Simulation summary

formula, space group, system, theory, remark, result
addition channel of the gas-phase MoO₂Cl₂ + Si₂H₆ reaction leading to MoO(SiH₃O)(SiH₃)Cl₂, -, -, ωB97X-D3(BJ), -, Hirshfeld atomic charge q(Mo) in the product 0.77 e; Hirshfeld atomic charge of the silicon at the reaction centre in the product 0.39 e
"single W adatom on Si(100)-(2×1), with one OH and one H on each dimer, and every OH on the same side of the row", -, surface reaction allowed, HSE06+D3(BJ)//r2SCAN+rVV10, "the same calculation in r2SCAN+rVV10 missed its lab check; an atom lies within the surface; it reacts with the surface, and a lower structure may well be missing", binding energy relative to the free atom (positive = bound) 4.18 eV
reaction TaI5(g) + 14 AlH(CH3)2(g) → Al3Ta(s) + 15/2 Al(CH3)3(g) + 2 Al(CH3)2I(g) + 3/2 Al(CH3)I2(g) + 7 H2(g), -, -, RPBE//rev-vdW-DF2, "this method missed its lab check, putting depositions too far uphill", reaction energy (electronic) -8.88 eV; Gibbs free energy of reaction at 200 °C and 1 bar partial pressure of each gas -9.14 eV; Gibbs free energy of reaction at 300 °C and 1 bar partial pressure of each gas -9.25 eV; Gibbs free energy of reaction at 400 °C and 1 bar partial pressure of each gas -9.36 eV
Pca2₁ Hf₀.₅Zr₀.₅O₂ with 12.5% Ce on the cation sites, -, "(001) film, +2% biaxial strain, Hf₁₄Zr₁₄Ce₄O₆₄ SQS cell, single domain, axis 1 = long axis, axis 3 ∥ P (fluorite reference)", GGA-PBEsol, not checked against measurements, elastic stiffness coefficient c44 (Voigt notation) 75 GPa; elastic stiffness coefficient c55 (Voigt notation) 59 GPa; elastic stiffness coefficient c66 (Voigt notation) 89 GPa
"aqueous cleavage of the Si-O bond of Si(CH3)-O at a corner of the cage Si4O6, whose other corners bear H (a cluster model of a low-k organosilicate) by F⁻", -, "3 additional explicit H₂O, etchant at 1 mol L⁻¹, associative reaction path", r2SCAN-D4/SMD//B3LYP-D4, this method missed its lab check; the change with temperature is unreliable, log10(k_Eyring/s⁻¹) per bond at 80 °C with 1 mol/L etchant 5.2
gas-phase reaction CoCp(CO) + SiH3OH → CoH(OSiH3)Cp(CO), -, "second reactant: a molecular model of a lone silanol, in its smallest model; surface modeled: silica", ωB97X-D3(BJ), -, entropy change from separated reactants to the triplet-path TS at 298 K and 1 bar -159.1 J/(mol K); ZPE(TS) − ZPE(separated reactants) for the triplet channel -9.2 kJ/mol
C₆H₆/Ru(101̄1), -, -, RPBE//rev-vdW-DF2, the same calculation in rev-vdW-DF2 missed its lab check on binding energies, free energy of adsorption with harmonic vibrational contributions at 200 °C and 10 Pa 0.39 eV; free energy of adsorption with harmonic vibrational contributions at 300 °C and 10 Pa 0.66 eV; free energy of adsorption with harmonic vibrational contributions at 400 °C and 10 Pa 0.93 eV
zinc-blende gallium(III) arsenide, #216, "complex formed by a vacancy on the gallium sublattice and hydrogen in an interstitial position (V_Ga–Hᵢ), q = -2", r²SCAN, -, Bader charge on a single As atom at 2.1 Å from the defect centre -0.27 e; Bader charge on a single As atom at 2.4 Å from the defect centre -0.54 e; mean Bader charge on 2 As atoms at 2.5 Å from the defect centre -0.55 e; mean Bader charge on 3 Ga atoms at 3.6 Å from the defect centre 0.66 e; mean Bader charge on 6 Ga atoms at 4.0 Å from the defect centre 0.63 e; mean Bader charge on 3 Ga atoms at 4.4 Å from the defect centre 0.64 e
α-quartz silicon dioxide, -, "mercury replacing silicon (Hg_Si), spin magnetic moments of 0 and 1 μB in charge states 0 and -1, respectively, metastable in charge state -1", DD-r2SCAN, "a lower electronic state was found; other motions may carry the capture; the carrier changes its orbital on the way; one vibration describes it poorly; such barriers missed their lab check, and real ones can be far lower", "ΔE_b for h⁺ capture (Marcus), initial charge state -1 0.00 eV"
nickeline (NiAs), P63/mmc, r2SCAN structure, GGA-PBEsol, the lattice has imaginary phonons at 295 K in one or more functionals, average Fermi velocity 7.02 ×10⁵ m/s
gas-phase dissociative ionization e⁻ + B(OiPr) → B⁺ + OiPr + 2 e⁻, -, -, ωB97M-V//ωB97X-D3(BJ), not checked against measurements, thermochemical onset at 0 K 14.65 eV
Si_i (within the layer) in free-standing single-layer MoSi₂N₄, -, -, r2SCAN+rVV10, -, thermodynamically stable charge state with the Fermi level at mid-gap 0.00 e